Calculated properties

r2SCAN+rVV10 gives bismuth arsenide in R3m a zz component of the Bi electric-field-gradient tensor in its principal axis system of -8.67 ×10²¹ V/m², a (V_xx − V_yy)/V_zz at the Bi site of 0.00, a magnitude of e²qQ/h at the Bi site of 88.5 MHz, a highest Bi NQR frequency of 14.8 MHz, a zz component of the As electric-field-gradient tensor in its principal axis system of -2.68 ×10²¹ V/m² and a (V_xx − V_yy)/V_zz at the As site of 0.00. r2SCAN+rVV10 gives FrCuPuTe3 in Cmcm a zz component of the Fr electric-field-gradient tensor in its principal axis system of 11.9 ×10²¹ V/m², a (V_xx − V_yy)/V_zz at the Fr site of 0.70, a zz component of the Cu electric-field-gradient tensor in its principal axis system of -0.127 ×10²¹ V/m², a (V_xx − V_yy)/V_zz at the Cu site of 0.72, a magnitude of e²qQ/h at the Cu site of 0.675 MHz and a highest Cu NQR frequency of 0.366 MHz. r2SCAN meta-GGA predicts that CaPtGe3 in I4mm has a zz component of the Ca electric-field-gradient tensor in its principal axis system of 0.76 ×10²¹ V/m², a (V_xx − V_yy)/V_zz at the Ca site of 0.00, a magnitude of e²qQ/h at the Ca site of 0.753 MHz and a highest Ca NQR frequency of 0.161 MHz. r2SCAN+U predicts that orthorhombic lanthanum iron oxide has a zz component of the La electric-field-gradient tensor in its principal axis system of -11.1 ×10²¹ V/m², a (V_xx − V_yy)/V_zz at the La site of 0.32, a magnitude of e²qQ/h at the La site of 55.3 MHz, a highest La NQR frequency of 11.7 MHz, a zz component of the Fe electric-field-gradient tensor in its principal axis system of -0.52 ×10²¹ V/m² and a (V_xx − V_yy)/V_zz at the Fe site of 0.54. r2SCAN meta-GGA predicts that W14TaTi in Cmmm has a zz component of the Ti electric-field-gradient tensor in its principal axis system of 0.78 ×10²¹ V/m², a (V_xx − V_yy)/V_zz at the Ti site of 0.30, a magnitude of e²qQ/h at the Ti site of 4.66 MHz, a highest Ti NQR frequency of 0.989 MHz, a zz component of the Ta electric-field-gradient tensor in its principal axis system of -2.98 ×10²¹ V/m² and a (V_xx − V_yy)/V_zz at the Ta site of 0.85. r2SCAN meta-GGA predicts that Ga3Sc2 in Fdd2 has a zz component of the Sc electric-field-gradient tensor in its principal axis system of -0.55 ×10²¹ V/m², a (V_xx − V_yy)/V_zz at the Sc site of 0.18, a magnitude of e²qQ/h at the Sc site of 2.93 MHz and a highest Sc NQR frequency of 0.626 MHz. r2SCAN meta-GGA predicts that PtNiCrV in Pmmm has a zz component of the V electric-field-gradient tensor in its principal axis system of 2.16 ×10²¹ V/m², a (V_xx − V_yy)/V_zz at the V site of 0.58, a magnitude of e²qQ/h at the V site of 2.72 MHz, a highest V NQR frequency of 0.562 MHz, a zz component of the Cr electric-field-gradient tensor in its principal axis system of 1.34 ×10²¹ V/m² and a (V_xx − V_yy)/V_zz at the Cr site of 0.51. r2SCAN+U predicts that Co2BiAgF8 in Cmmm has a zz component of the Co electric-field-gradient tensor in its principal axis system of -9.46 ×10²¹ V/m², a (V_xx − V_yy)/V_zz at the Co site of 0.16, a magnitude of e²qQ/h at the Co site of 96.1 MHz and a highest Co NQR frequency of 20.5 MHz.